monoclinic BaCr(PO4)2 (001) [C2/m, #12], terminated by a half layer of Ba over O, from the bulk band edges
functional: r2SCAN
EA: 3.24 eV

wurtzite GaN, Mn-vacancy pair (Mn_Ga–V_Ga)
functional: HSE06
remark: shallow levels aren't counted
highest thermodynamically stable charge state: 2 e
lowest charge at which the defect is stable: -3 e

monoclinic Ca2(O2)Cl2 [C2/m, #12]
functional: HSE06
computed Eg (monolayer): 5.07 eV

triclinic La5MnOs3O16 (010) [P-1, #2], terminated by O over O, O, La, LaOs, La, O, O, 2 O, O, 2 O and Os, from the bulk band edges
functional: HSE06
ionization potential (IP): 4.63 eV

orthorhombic ErAsTe (102) [Pnma, #62], terminated by As over Te, Te, As and Er
functional: r2SCAN
perpendicular relaxation of the outermost arsenic atoms away from the slab's central plane: 0.08 Å

tetragonal AgZn2AlTe4 [I-42m, #121], Te vacancy (V_Te)
functional: r²SCAN+rVV10 with HSE06 band edges
transition level (2+/0) above Ev: 0.41 eV
transition level (2+/0) below Ec: 1.67 eV
acceptor level (0/1−) above Ev: 1.46 eV
acceptor level (0/1−) below Ec: 0.62 eV
double acceptor level (1−/2−) above Ev: 1.59 eV
double acceptor level (1−/2−) below Ec: 0.49 eV

monoclinic TeO2 (100) [C2/c, #15], terminated by O over Te
functional: r²SCAN+rVV10
perpendicular relaxation of the outermost oxygen atoms away from the slab's central plane: -0.05 Å

hexagonal SrNi2Rh3 (0001) [P6/mmm, #191], terminated by 3 Rh over SrNi2
functional: r2SCAN
work function φ: 5.10 eV

monoclinic Sr2SmSbO6 (010) [P2_1/c, #14], terminated by O over O and SrO, from the bulk band edges
functional: HSE06
remark: 4f levels left out
ionization potential (IP): 7.15 eV

tetragonal HfVSi (001) [P4/nmm, #129], terminated by Hf over Si
functional: r2SCAN
work function φ: 2.94 eV

tetragonal Sr4Ca3Mg (101) [P4/mmm, #123], terminated by Ca over Sr and Mg and, on the other side, terminated by Sr over Ca and Sr
functional: r2SCAN
surface energy γ̄ (mean of top and bottom surfaces): 0.51 J/m2
average of the principal surface stresses (mean of both faces, tension positive): 0.3 N/m

ZB GaAs, Be replacing Ga (Be_Ga)
functional: HSE06
acceptor level (0/1−) above Ev: 0.03 eV
acceptor level (0/1−) below Ec: 1.32 eV
measured: GaAs (F-43m): defect level above the valence band = 0.03 eV (for Be, simple acceptor)